First-principles data

According to transition-state theory with Eckart tunneling on PW6B95-D3(BJ)//ωB97X-D3(BJ), the gas-phase ligand-exchange reaction TaCl5 + Al(C2H5)3 → Ta(C2H5)Cl4 + Al(C2H5)2Cl (remark: not checked against measurements; overstated, as the saddle lies below the reactants) has a log₁₀ of the second-order rate constant (cm³ molecule⁻¹ s⁻¹) in the infinite-pressure limit at 100 °C of -9.6, a log₁₀ of the second-order rate constant (cm³ molecule⁻¹ s⁻¹) in the infinite-pressure limit at 200 °C of -9.6, a log₁₀ of the second-order rate constant (cm³ molecule⁻¹ s⁻¹) in the infinite-pressure limit at 300 °C of -10.0 and a log₁₀ of the second-order rate constant (cm³ molecule⁻¹ s⁻¹) in the infinite-pressure limit at 400 °C of -10.7.
At the transition-state theory with Eckart tunneling on r2SCAN-D4//ωB97X-D3(BJ) level, the oxidative addition step Rh(acac)(CO) (g) + CH3CH2I (g) → Rh(C2H5)(acac)I(CO) (g) (acac: acetylacetonate) (remark: the same calculation in ωB97M-V missed its lab check on rates; overstated, as the saddle lies below the reactants; may be far slower at low pressure; backside and radical paths weren't searched) shows a log₁₀ of the second-order rate constant (cm³ molecule⁻¹ s⁻¹) in the infinite-pressure limit at 100 °C of -9.6, a log₁₀ of the second-order rate constant (cm³ molecule⁻¹ s⁻¹) in the infinite-pressure limit at 200 °C of -9.9, a log₁₀ of the second-order rate constant (cm³ molecule⁻¹ s⁻¹) in the infinite-pressure limit at 300 °C of -10.6 and a log₁₀ of the second-order rate constant (cm³ molecule⁻¹ s⁻¹) in the infinite-pressure limit at 400 °C of -11.2.
At the transition-state theory with Eckart tunneling on r2SCAN-D4//ωB97X-D3(BJ) level, the gas-phase reaction HfCl4 + cyclo[OSiH2OSiH2OSiH2] → Hf(OSiH2OSiH2OSiH2Cl)Cl3 (second reactant: a molecular model of a siloxane ring of three Si; surface modeled: silica) (remark: not checked against measurements) shows a log₁₀ of the second-order rate constant (cm³ molecule⁻¹ s⁻¹) in the infinite-pressure limit at 100 °C of -21.3, a log₁₀ of the second-order rate constant (cm³ molecule⁻¹ s⁻¹) in the infinite-pressure limit at 200 °C of -19.8, a log₁₀ of the second-order rate constant (cm³ molecule⁻¹ s⁻¹) in the infinite-pressure limit at 300 °C of -18.8 and a log₁₀ of the second-order rate constant (cm³ molecule⁻¹ s⁻¹) in the infinite-pressure limit at 400 °C of -18.0.
According to transition-state theory with Eckart tunneling on PBE0-D3(BJ)//ωB97X-D3(BJ), the gas-phase abstraction Ni(tmeda)Cl2 + H → Ni(CH3N(CH2)CH2CH2N(CH3)CH3)Cl2 + H2 (tmeda: tetramethylethylenediamine) (remark: not checked against measurements; spin-contaminated) has a log₁₀ of the second-order rate constant (cm³ molecule⁻¹ s⁻¹) in the infinite-pressure limit at 100 °C of -16.9, a log₁₀ of the second-order rate constant (cm³ molecule⁻¹ s⁻¹) in the infinite-pressure limit at 200 °C of -15.9, a log₁₀ of the second-order rate constant (cm³ molecule⁻¹ s⁻¹) in the infinite-pressure limit at 300 °C of -15.2 and a log₁₀ of the second-order rate constant (cm³ molecule⁻¹ s⁻¹) in the infinite-pressure limit at 400 °C of -14.7.
According to transition-state theory with Eckart tunneling on CCSD(T)//ωB97X-D3(BJ), the abstraction SiBr4(g) + CH3(g) → SiBr3(g) + CH3Br(g) (remark: this method's rates of abstraction were about tenfold off measurements; its basis overbinds saddles with such heavy atoms, so the barrier is probably too low) has a log₁₀ of the second-order rate constant (cm³ molecule⁻¹ s⁻¹) in the infinite-pressure limit at 100 °C of -25.1, a log₁₀ of the second-order rate constant (cm³ molecule⁻¹ s⁻¹) in the infinite-pressure limit at 200 °C of -22.5, a log₁₀ of the second-order rate constant (cm³ molecule⁻¹ s⁻¹) in the infinite-pressure limit at 300 °C of -20.8 and a log₁₀ of the second-order rate constant (cm³ molecule⁻¹ s⁻¹) in the infinite-pressure limit at 400 °C of -19.6.
At the transition-state theory with Eckart tunneling on ωB97M-V//ωB97X-D3(BJ) level, the gas-phase oxygen transfer VOCl3 + CO → VCl3 + CO2 (remark: this method missed its lab check on rates; spin-contaminated; part of the path wasn't followed, so the barrier may be higher; needs a change of spin, so may be far slower) shows a log₁₀ k∞ at 100 °C (singlet PES, k∞ in cm³ molec⁻¹ s⁻¹) of -33.7, a log₁₀ k∞ at 200 °C (singlet PES, k∞ in cm³ molec⁻¹ s⁻¹) of -29.3, a log₁₀ k∞ at 300 °C (singlet PES, k∞ in cm³ molec⁻¹ s⁻¹) of -26.3 and a log₁₀ k∞ at 400 °C (singlet PES, k∞ in cm³ molec⁻¹ s⁻¹) of -24.2.
According to transition-state theory with Eckart tunneling on PW6B95-D3(BJ)//ωB97X-D3(BJ), the addition channel of the gas-phase WO2Cl2 + H2O reaction leading to WO(OH)2Cl2 (remark: not checked against measurements; may be far slower at low pressure) has a log₁₀ of the second-order rate constant (cm³ molecule⁻¹ s⁻¹) in the infinite-pressure limit at 100 °C of -20.2, a log₁₀ of the second-order rate constant (cm³ molecule⁻¹ s⁻¹) in the infinite-pressure limit at 200 °C of -19.0, a log₁₀ of the second-order rate constant (cm³ molecule⁻¹ s⁻¹) in the infinite-pressure limit at 300 °C of -18.1 and a log₁₀ of the second-order rate constant (cm³ molecule⁻¹ s⁻¹) in the infinite-pressure limit at 400 °C of -17.4.
According to transition-state theory with Eckart tunneling on r2SCAN-D4//ωB97X-D3(BJ), the gas-phase reaction Al(CH3CH(CH3)O)(CH3)2 + SiH3OH → Al(CH3CH(CH3)O)(OSiH3)(CH3) + CH4 (second reactant: a molecular model of a lone silanol, in its smallest model; surface modeled: silica) (remark: not checked against measurements; overstated, as the saddle lies below the reactants) has a log₁₀ of the second-order rate constant (cm³ molecule⁻¹ s⁻¹) in the infinite-pressure limit at 100 °C of -11.4, a log₁₀ of the second-order rate constant (cm³ molecule⁻¹ s⁻¹) in the infinite-pressure limit at 200 °C of -12.4, a log₁₀ of the second-order rate constant (cm³ molecule⁻¹ s⁻¹) in the infinite-pressure limit at 300 °C of -12.9 and a log₁₀ of the second-order rate constant (cm³ molecule⁻¹ s⁻¹) in the infinite-pressure limit at 400 °C of -13.3.